DFT results

Si in Fd-3m, Ir_Si at the 30° Shockley partial, Burgers vector 1/6⟨112⟩, line along ⟨110⟩, glide plane (111), core structure: glide set, with its core atoms paired along the line, one defect per 15.4 Å of line
functional: DFT-r2SCAN
shortest interatomic distance from Ir in the bulk crystal (charge state +1): 2.32 Å
Löwdin charge of Ir in the bulk, charge state +1: 0.17 e